DFT results

optB88-vdW//rev-vdW-DF2 gives Cp adsorbed on Rh(111) (remark: the same calculation in rev-vdW-DF2 missed its lab check) a ΔE_form (ref. CH4(g) and H2(g)) of 3.69 eV. HISS predicts that an O vacancy near the interface of monoclinic ZrO2(001) on amorphous SiO2 (1.5 Å into the monoclinic ZrO2 from interface 1, at a site bonded to 3 Zr, Fermi level at the VBM of monoclinic ZrO2, against O2 molecules) (remark: one site in one model; includes a wider rearrangement of the stack; not checked against measurements) has a formation energy, charge state +2 of -1.77 eV. HSE06 hybrid DFT predicts that O interstitial in low-density amorphous InGaZnO4 (4.75 g/cm³) (where the defect of charge 0 is a peroxide species, first O coordinated to Zn at 1.92 Å and In at 2.20 Å, second to In at 2.14 and 2.31 Å, EF at the bottom of the conduction band, with respect to 1/2 O2) (remark: a learned potential made the glass; not checked against measurements, and a related check on crystals missed; a single hole may be bound too weakly; one site in one model; includes a lasting rearrangement of the glass) has a formation energy of the defect in the -1 charge state of 0.44 eV. r²SCAN+rVV10//rev-vdW-DF2 predicts that CH3C(O)CHCHCHCHCH/Mo(110) (remark: the same calculation in rev-vdW-DF2 missed its lab check) has a formation energy referenced to gas-phase CH4, H2O and H2 of 4.38 eV. HSE06 hybrid DFT gives a molecule of O2 occupying an interstice in an amorphous oxide of In and Ga in the atomic ratio 1:2 (cavity-adjacent position occupied in the 0 charge state by spin-triplet O2, both O atoms uncoordinated by metal, εF at the CBM, chemical potential taken from O2 gas) (remark: a learned potential made the glass; not checked against measurements, and a related check on crystals missed; without dispersion; one site in one model; includes a lasting rearrangement of the glass) a formation energy of the defect in the -2 charge state of 0.33 eV. RPBE//rev-vdW-DF2 gives CHCCHCC adsorbed on Al/Rh-terminated RhAl(110) (remark: the same calculation in rev-vdW-DF2 missed its lab check) a ΔE_form (ref. CH4(g) and H2(g)) of 9.03 eV. RPBE//rev-vdW-DF2 predicts that CHC(O)O/Cu(111) (remark: the same calculation in rev-vdW-DF2 missed its lab check) has a formation energy referenced to gas-phase CH4, H2O and H2 of 5.38 eV. RPBE//rev-vdW-DF2 gives SiHI2 adsorbed on the O-precovered (12.1 nm⁻²), Si-terminated (112) surface of tetragonal MoSi2 (1.24 nm² surface supercell) (remark: the same calculation in rev-vdW-DF2 missed its lab check on clean surfaces; the surface itself rearranges; the layer has a lower arrangement that the search missed; may include a further rebuilding of the surface) a formation energy referenced to gas-phase HI, SiH4 and H2 of -0.79 eV. r2SCAN meta-GGA gives the F_O defect in a-In-Ga-Zn-O with a cation ratio of In:Ga:Zn = 4:2:3 (where the host O had bonds of 1.85 Å to Ga and 2.09 and 2.14 Å to In, Fermi level at the bottom of the conduction band, with respect to 1/2 F2 and 1/2 O2) (remark: a learned potential made the glass; not checked against measurements; one site in one model; in a larger cell the conduction band may take its electrons) a formation energy of the defect in the -1 charge state of 0.45 eV. r²SCAN+rVV10//rev-vdW-DF2 predicts that cyclo[C(CH3)CH2CH2CH2CH2]* on Pt(111) (remark: the same calculation in rev-vdW-DF2 missed its lab check) has a ΔE_form (ref. CH4(g) and H2(g)) of 3.96 eV. r2SCAN meta-GGA predicts that amorphous indium zinc oxide (In:Zn = 1:3 in atomic ratio) with interstitial chlorine (form at this site for q = -1: chloride ion, bonds: Cl–Zn 2.49 Å and Cl–In 2.83 Å, EC − EF = 0 eV, reference: ½Cl2) (remark: a learned potential made the glass; not checked against measurements; one site in one model) has a formation energy of the defect in the -1 charge state of -0.77 eV. HISS gives V_O defect in the interface region of a-Al2O3 on a-InGa3Zn2O8 (at a depth of 2.4 Å in amorphous InGa3Zn2O8 from interface 1, with 2 Ga and 2 Zn nearest neighbors, EF = E_VBM of a-InGa3Zn2O8, relative to molecular O2) (remark: one site in one model; includes a wider rearrangement of the stack; not converged with the cell's size; a lower structure may be missing; not checked against measurements) a formation energy, charge state +2 of -2.32 eV.